Crystal & System & Method & Remark & Average binding energy per atom of the supported cluster, free-atom reference (positive = bound) [eV] \\
\hline
Ti6 cluster on defective freestanding 1L-MoS$_2$, with 1 of every 16 top-face S atoms missing & lowest form found, unreacted with the surface & HSE06+D3(BJ)//r2SCAN+rVV10 & the same calculation in r2SCAN+rVV10 missed its lab check; rests on an intact structure that is metastable against reacting with the surface; the flat form isn't level & 3.76 \\